Simulation summary

1. electron-impact fragmentation of W(CO)4(PH3) gas into the anion W(CO)3(PH3)⁻ and the cation CO⁺: PBE0-D3(BJ)//ωB97X-D3(BJ) (remark: not checked against measurements) thermochemical threshold energy at 0 K 14.49 eV
2. dissociative electron attachment to gas-phase SiF2Cl yielding SiF2⁻ + Cl: PBE0-D3(BJ)//ωB97X-D3(BJ) (remark: not checked against measurements) thermochemical threshold energy at 0 K 2.35 eV